First-principles data

Compound  Symmetry  Case  Theory  Remark  Result  observed
Co-Al compound CoAl5  P-3m1  -  PET-OMat-S (machine-learned potential)  -  single-crystal elastic constant C44 28.57 GPa; Poisson's ratio from the Hill-averaged bulk and shear moduli 0.341; longitudinal wave velocity of the polycrystalline aggregate 6.215 km/s; polycrystalline shear wave velocity 3.055 km/s; ΘD (elastic) 413.9 K  -
Rh-Ag-Cu compound Rh4AgCu  Amm2  -  PET-OMat-S (machine-learned potential)  -  G_Hill 71.43 GPa; Young's modulus (Voigt–Reuss–Hill average) 190.2 GPa; Poisson's ratio from the Hill-averaged bulk and shear moduli 0.331; longitudinal wave velocity of the polycrystalline aggregate 5.017 km/s; polycrystalline shear wave velocity 2.521 km/s; ΘD (elastic) 346.3 K  -
Al3 As2 In3 P4  P3m1  -  DFT-HSE06  -  calculated band gap 1.74 eV  -
Co-Au compound CoAu5  Cmmm  -  N12  not the ground state  cell volume per atom 16.4 Å3/atom  -
Ir-Ni-Ag compound Ir2NiAg3  C2/m  -  MACE-MPA-0 (machine-learned potential)  -  bulk modulus B0 167 GPa  -
Ni3Sb  I4/mmm  -  DFT (LDA)  -  N(E) within ~0.2 eV of EF 0.744 states/eV per atom; mean Fermi speed 3.958 10⁵ m/s  -
Al4 Br6 C1 O1  R3m  -  mBEEF  -  effective mass of electrons 1.17 m0  -
Ca-Mg-Zn-Cu compound CaMg5ZnCu  C2/c  -  DFT-PBEsol  -  calculated band gap 0.00 eV  -
MnTe2  P63mc  -  optB86b-vdW+SOC  -  magnetic moment per atom 1.02 Bohr magnetons per atom  -
ScHf2NbO8 (scandium hafnium niobium oxide)  I-4m2  on the lattice of AlHf2NbO8  LMBJ  -  effective mass of electrons 1.46 m0  -
Co-Cu compound Co2Cu5  R-3m  -  DFT (LDA)  -  magnetic moment per atom 0.44 Bohr magnetons per atom  -
Co-Mn-Ga compound Co2MnGa  P4/mmm  P4/mmm order with 67% unlike pairs  DFT-PBEsol  -  magnetic moment per atom 1.02 Bohr magnetons per atom  Co2MnGa (cubic Heusler, Fm-3m): saturation moment per atom = 1 μB